We ran r2SCAN+rVV10 on Ti(OiPr)4 adsorbed on TiN(111), with a full layer of NH in the places of the next N (adsorbed without dissociation, 0.68/nm²) (remark: an idealized termination) and found that its E_def(surface) is 0.04 eV, its adsorbate contribution to the deformation energy is 0.03 eV, its interaction energy between the deformed adsorbate and the deformed surface is -1.16 eV and its adsorption energy contribution from nonlocal vdW correlation is -0.84 eV.
We ran r2SCAN+rVV10 on GaCl3 on an initially clean (111) surface of CoSi2, topmost layers Si-Co-Si (adsorbed without dissociation, 0.91/nm²) (remark: partly dissociated, with a bond stretched by over 18%; at best metastable, as a reacted form is lower in r2SCAN+rVV10) and found that its E_def(surface) is 0.17 eV, its adsorbate contribution to the deformation energy is 2.80 eV, its interaction energy between the deformed adsorbate and the deformed surface is -5.24 eV, its adsorption energy contribution from nonlocal vdW correlation is -0.46 eV, its adsorption-induced change in zero-point energy is 0.01 eV and its highest harmonic ν̃ of the adsorbate is 426 cm^-1.
When AlEt3 adsorbed on bare θ-TaN(0001), ending in Ta (coverage 1.12 per nm², intact) is calculated with r2SCAN+rVV10 (remark: the surface is metastable, as it has a lower form), the E_def(surface) is 0.19 eV, the adsorbate contribution to the deformation energy is 0.68 eV, the interaction energy between the deformed adsorbate and the deformed surface is -3.93 eV and the adsorption energy contribution from nonlocal vdW correlation is -0.83 eV.
When bis(hexafluoroacetylacetonato)palladium adsorbed on bare Cu(111) (adsorbed without dissociation, 0.67/nm²) is calculated with r2SCAN+rVV10, the E_def(surface) is 0.21 eV, the adsorbate contribution to the deformation energy is 2.15 eV, the interaction energy between the deformed adsorbate and the deformed surface is -4.41 eV and the adsorption energy contribution from nonlocal vdW correlation is -1.42 eV.
We ran r2SCAN+rVV10 on HNEtMe adsorbed on fluorinated α-Al2O3(0001), with 15.3 bridging F per nm² (adsorbed without dissociation, 0.73/nm²) and found that its E_def(surface) is 0.03 eV, its adsorbate contribution to the deformation energy is 0.00 eV, its interaction energy between the deformed adsorbate and the deformed surface is -0.42 eV and its adsorption energy contribution from nonlocal vdW correlation is -0.25 eV.
We ran r2SCAN+rVV10 on CO on chlorinated m-HfO2(-111) with 2.3 on-top and 6.9 bridge-bonded Cl per nm² (adsorbed without dissociation, 0.76/nm²) and found that its E_def(surface) is 0.00 eV, its adsorbate contribution to the deformation energy is 0.00 eV, its interaction energy between the deformed adsorbate and the deformed surface is -0.15 eV, its adsorption energy contribution from nonlocal vdW correlation is -0.09 eV, its adsorption-induced change in zero-point energy is 0.02 eV and its highest harmonic ν̃ of the adsorbate is 2199 cm^-1.
When acetic acid adsorbed on bare α-quartz SiO2(0001), closed by siloxane bridges (adsorbed without dissociation, 0.70/nm²) is calculated with r2SCAN+rVV10, the E_def(surface) is 0.02 eV, the adsorbate contribution to the deformation energy is 0.00 eV, the interaction energy between the deformed adsorbate and the deformed surface is -0.39 eV and the adsorption energy contribution from nonlocal vdW correlation is -0.16 eV.
We ran r2SCAN+rVV10 on HCl on C-type (bixbyite) Y2O3(111) after fluorination to 9.3 F per square nanometre (adsorbed without dissociation, 0.52/nm²) (remark: one of several forms of this termination; at best metastable, as a reacted form is lower in r2SCAN+rVV10; a bond of the surface opens) and found that its E_def(surface) is 0.44 eV, its adsorbate contribution to the deformation energy is 0.41 eV, its interaction energy between the deformed adsorbate and the deformed surface is -1.43 eV, its adsorption energy contribution from nonlocal vdW correlation is -0.15 eV, its adsorption-induced change in zero-point energy is 0.04 eV and its highest harmonic ν̃ of the adsorbate is 1263 cm^-1.
We ran r2SCAN+rVV10 on BCl3(ads) on clean Rh(111) (adsorbed without dissociation, 1.01/nm²) (remark: at best metastable, as a reacted form is lower in r2SCAN+rVV10) and found that its E_def(surface) is 0.22 eV, its adsorbate contribution to the deformation energy is 1.49 eV, its interaction energy between the deformed adsorbate and the deformed surface is -3.46 eV, its adsorption energy contribution from nonlocal vdW correlation is -0.56 eV, its adsorption-induced change in zero-point energy is -0.01 eV and its highest harmonic ν̃ of the adsorbate is 612 cm^-1.
We ran r2SCAN+rVV10 on C2H6/AlN(0001) with NH2 and NH3 on the top-layer Al atoms in a 3:1 ratio (adsorbed without dissociation, 1.00/nm²) (remark: the slab has an unscreened polarization field) and found that its E_def(surface) is 0.00 eV, its adsorbate contribution to the deformation energy is 0.00 eV, its interaction energy between the deformed adsorbate and the deformed surface is -0.21 eV and its adsorption energy contribution from nonlocal vdW correlation is -0.14 eV.
When ClF3 over chlorinated rutile TiO2(110) bearing Cl at 2.6 nm⁻² in terminal and 2.6 nm⁻² in bridging sites (adsorbed without dissociation, 0.87/nm²) is calculated with r2SCAN+rVV10 (remark: at best metastable, as a reacted form is lower in r2SCAN+rVV10), the E_def(surface) is 0.53 eV, the adsorbate contribution to the deformation energy is 0.58 eV, the interaction energy between the deformed adsorbate and the deformed surface is -2.26 eV, the adsorption energy contribution from nonlocal vdW correlation is -0.28 eV, the adsorption-induced change in zero-point energy is 0.02 eV and the highest harmonic ν̃ of the adsorbate is 695 cm^-1.
We ran r2SCAN+rVV10 on B2H6 adsorbed on Ir(111), with a quarter layer of O in fcc hollows (2×2) (coverage 0.98 per nm², intact) (remark: at best metastable, as a reacted form is lower in r2SCAN+rVV10) and found that its E_def(surface) is 0.00 eV, its adsorbate contribution to the deformation energy is 0.00 eV, its interaction energy between the deformed adsorbate and the deformed surface is -0.35 eV and its adsorption energy contribution from nonlocal vdW correlation is -0.26 eV.
We ran r2SCAN+rVV10 on (2,4-dimethylpentadienyl)(ethylcyclopentadienyl)ruthenium adsorbed on bare Ru(0001) (adsorbed without dissociation, 0.99/nm²) (remark: partly dissociated, with a bond stretched by over 18%) and found that its E_def(surface) is 0.44 eV, its adsorbate contribution to the deformation energy is 7.56 eV, its interaction energy between the deformed adsorbate and the deformed surface is -10.77 eV and its adsorption energy contribution from nonlocal vdW correlation is -1.60 eV.
When HCl adsorbed on bare InAs(110) (coverage 0.64 per nm², intact) is calculated with r2SCAN+rVV10, the E_def(surface) is 0.10 eV, the adsorbate contribution to the deformation energy is 0.17 eV, the interaction energy between the deformed adsorbate and the deformed surface is -0.84 eV, the adsorption energy contribution from nonlocal vdW correlation is -0.13 eV, the adsorption-induced change in zero-point energy is 0.01 eV and the highest harmonic ν̃ of the adsorbate is 1572 cm^-1.
We ran r2SCAN+rVV10 on bare m-ZrO2(-111) with adsorbed AsH3 (adsorbed without dissociation, 0.75/nm²) and found that its E_def(surface) is 0.06 eV, its adsorbate contribution to the deformation energy is 0.03 eV, its interaction energy between the deformed adsorbate and the deformed surface is -0.68 eV, its adsorption energy contribution from nonlocal vdW correlation is -0.19 eV, its adsorption-induced change in zero-point energy is 0.05 eV and its highest harmonic ν̃ of the adsorbate is 2260 cm^-1.
We ran r2SCAN+rVV10 on AlCl3 on GaN(0001) where there are three F to every four outermost Ga atoms (adsorbed without dissociation, 0.95/nm²) (remark: partly dissociated, with a bond stretched by over 18%; the slab has an unscreened polarization field; at best metastable, as a reacted form is lower in r2SCAN+rVV10; a bond of the surface opens) and found that its E_def(surface) is 2.38 eV, its adsorbate contribution to the deformation energy is 2.52 eV, its interaction energy between the deformed adsorbate and the deformed surface is -8.58 eV, its adsorption energy contribution from nonlocal vdW correlation is -0.46 eV, its adsorption-induced change in zero-point energy is 0.04 eV and its highest harmonic ν̃ of the adsorbate is 718 cm^-1.
We ran r2SCAN+rVV10 on Hf(NMe2)4 adsorbed on bare In0.5Ga0.5As(110) (adsorbed without dissociation, 0.51/nm²) (remark: the alloy is an ordered stand-in) and found that its E_def(surface) is 0.60 eV, its adsorbate contribution to the deformation energy is 1.37 eV, its interaction energy between the deformed adsorbate and the deformed surface is -4.01 eV and its adsorption energy contribution from nonlocal vdW correlation is -0.83 eV.
When CO adsorbed on Si0.5Ge0.5(100) terminated by OH at every dimer Si and H at every dimer Ge, on alternating sides of the row (adsorbed without dissociation, 0.82/nm²) is calculated with r2SCAN+rVV10 (remark: one random arrangement of the alloy; at best metastable, as a reacted form is lower in r2SCAN+rVV10), the E_def(surface) is 0.02 eV, the adsorbate contribution to the deformation energy is 0.00 eV, the interaction energy between the deformed adsorbate and the deformed surface is -0.24 eV, the adsorption energy contribution from nonlocal vdW correlation is -0.08 eV, the adsorption-induced change in zero-point energy is 0.03 eV and the highest harmonic ν̃ of the adsorbate is 2213 cm^-1.
We ran r2SCAN+rVV10 on the CF4/amorphous InGaZnO4 adsorption system with a bare substrate (adsorbed without dissociation, 0.86/nm²) (remark: one small patch, and a learned potential made the glass) and found that its E_def(surface) is 0.00 eV, its adsorbate contribution to the deformation energy is 0.01 eV, its interaction energy between the deformed adsorbate and the deformed surface is -0.49 eV, its adsorption energy contribution from nonlocal vdW correlation is -0.26 eV, its adsorption-induced change in zero-point energy is 0.02 eV and its highest harmonic ν̃ of the adsorbate is 1269 cm^-1.
When acetone adsorbed on bare β-Mo2N(001) (adsorbed without dissociation, 0.69/nm²) is calculated with r2SCAN+rVV10 (remark: the surface is metastable, as it has a lower form), the E_def(surface) is 0.36 eV, the adsorbate contribution to the deformation energy is 2.91 eV, the interaction energy between the deformed adsorbate and the deformed surface is -5.13 eV and the adsorption energy contribution from nonlocal vdW correlation is -0.47 eV.
When hexafluoroacetylacetone (enol) adsorbed on Co(0001), with a full layer of H in fcc hollows (adsorbed without dissociation, 1.19/nm²) is calculated with r2SCAN+rVV10, the E_def(surface) is 0.00 eV, the adsorbate contribution to the deformation energy is 0.03 eV, the interaction energy between the deformed adsorbate and the deformed surface is -0.66 eV and the adsorption energy contribution from nonlocal vdW correlation is -0.54 eV.
We ran r2SCAN+rVV10 on CO2 on amorphous Si3N4 (4.3 NH2 and 4.3 NH per nm²) (adsorbed without dissociation, 0.86/nm²) (remark: one small patch, and a learned potential made the glass; the surface is metastable, as it has a lower form; at best metastable, as a reacted form is lower in r2SCAN+rVV10) and found that its E_def(surface) is 0.03 eV, its adsorbate contribution to the deformation energy is 0.02 eV, its interaction energy between the deformed adsorbate and the deformed surface is -0.51 eV, its adsorption energy contribution from nonlocal vdW correlation is -0.19 eV, its adsorption-induced change in zero-point energy is 0.02 eV and its highest harmonic ν̃ of the adsorbate is 2391 cm^-1.
We ran r2SCAN+rVV10 on AlCl3/hydroxylated wz-ZnO(0001) with a bridging OH coverage of 5.6 nm⁻² (adsorbed without dissociation, 0.92/nm²) (remark: partly dissociated, with a bond stretched by over 18%; the slab has an unscreened polarization field; at best metastable, as a reacted form is lower in r2SCAN+rVV10; a bond of the surface opens) and found that its E_def(surface) is 2.13 eV, its adsorbate contribution to the deformation energy is 2.44 eV, its interaction energy between the deformed adsorbate and the deformed surface is -8.52 eV, its adsorption energy contribution from nonlocal vdW correlation is -0.36 eV, its adsorption-induced change in zero-point energy is 0.04 eV and its highest harmonic ν̃ of the adsorbate is 673 cm^-1.
We ran r2SCAN+rVV10 on SiBr4 adsorbed on bare NiAl(110) (coverage 1.08 per nm², intact) (remark: at best metastable, as a reacted form is lower in r2SCAN+rVV10) and found that its E_def(surface) is 0.00 eV, its adsorbate contribution to the deformation energy is 0.00 eV, its interaction energy between the deformed adsorbate and the deformed surface is -0.47 eV, its adsorption energy contribution from nonlocal vdW correlation is -0.35 eV, its adsorption-induced change in zero-point energy is 0.00 eV and its highest harmonic ν̃ of the adsorbate is 491 cm^-1.
We ran r2SCAN+rVV10 on ZrCl4 adsorbed on Ge(100)-(2×1), with one Cl on each dimer atom (coverage 0.78 per nm², intact) and found that its E_def(surface) is 0.23 eV, its adsorbate contribution to the deformation energy is 0.35 eV, its interaction energy between the deformed adsorbate and the deformed surface is -1.03 eV, its adsorption energy contribution from nonlocal vdW correlation is -0.50 eV, its adsorption-induced change in zero-point energy is 0.02 eV and its highest harmonic ν̃ of the adsorbate is 401 cm^-1.
When CO on W(110) precovered with 0.5 ML O in threefold hollow sites, (2×1) cell (adsorbed without dissociation, 0.88/nm²) is calculated with r2SCAN+rVV10, the E_def(surface) is 0.30 eV, the adsorbate contribution to the deformation energy is 0.06 eV, the interaction energy between the deformed adsorbate and the deformed surface is -1.85 eV, the adsorption energy contribution from nonlocal vdW correlation is -0.19 eV, the adsorption-induced change in zero-point energy is 0.07 eV and the highest harmonic ν̃ of the adsorbate is 1940 cm^-1.
We ran r2SCAN+rVV10 on acetylacetone (enol) adsorbed on fluorinated β-Ga2O3(010), with 2.9 terminal F and 8.7 bridging F per nm² (adsorbed without dissociation, 0.73/nm²) (remark: the surface is metastable, as it has a lower form) and found that its E_def(surface) is 0.69 eV, its adsorbate contribution to the deformation energy is 0.16 eV, its interaction energy between the deformed adsorbate and the deformed surface is -2.91 eV and its adsorption energy contribution from nonlocal vdW correlation is -0.45 eV.
When NH3 on CH3-terminated Si(111), all top-layer Si dangling bonds capped by CH3 (adsorbed without dissociation, 0.87/nm²) is calculated with r2SCAN+rVV10, the E_def(surface) is 0.00 eV, the adsorbate contribution to the deformation energy is 0.00 eV, the interaction energy between the deformed adsorbate and the deformed surface is -0.13 eV, the adsorption energy contribution from nonlocal vdW correlation is -0.07 eV, the adsorption-induced change in zero-point energy is 0.03 eV and the highest harmonic ν̃ of the adsorbate is 3587 cm^-1.
We ran r2SCAN+rVV10 on EtSH adsorbed on diamond(100)-(2×1), with one H on each dimer atom (adsorbed without dissociation, 0.99/nm²) and found that its E_def(surface) is 0.00 eV, its adsorbate contribution to the deformation energy is 0.00 eV, its interaction energy between the deformed adsorbate and the deformed surface is -0.33 eV and its adsorption energy contribution from nonlocal vdW correlation is -0.24 eV.
When atomic O adsorbed on hydroxylated hexagonal La2O3(0001), with 10.0 OH per nm² (0.83/nm² coverage) is calculated with r2SCAN+rVV10 (remark: one of several forms of this termination; the surface is metastable, as it has a lower form; a bond of the surface opens), the E_def(surface) is 5.63 eV, the interaction energy between the deformed adsorbate and the deformed surface is -7.23 eV, the adsorption energy contribution from nonlocal vdW correlation is -0.12 eV, the adsorption-induced change in zero-point energy is 0.07 eV and the highest harmonic ν̃ of the adsorbate is 478 cm^-1.
We ran r2SCAN+rVV10 on HCl(ads) on clean Nb(110) (adsorbed without dissociation, 0.81/nm²) (remark: at best metastable, as a reacted form is lower in r2SCAN+rVV10) and found that its E_def(surface) is 0.07 eV, its adsorbate contribution to the deformation energy is 0.00 eV, its interaction energy between the deformed adsorbate and the deformed surface is -0.43 eV, its adsorption energy contribution from nonlocal vdW correlation is -0.15 eV, its adsorption-induced change in zero-point energy is 0.02 eV and its highest harmonic ν̃ of the adsorbate is 2748 cm^-1.
When BuNH2 adsorbed on bare Cu2O(111) (coverage 0.81 per nm², intact) is calculated with r2SCAN+rVV10, the E_def(surface) is 0.42 eV, the adsorbate contribution to the deformation energy is 0.04 eV, the interaction energy between the deformed adsorbate and the deformed surface is -2.53 eV and the adsorption energy contribution from nonlocal vdW correlation is -0.41 eV.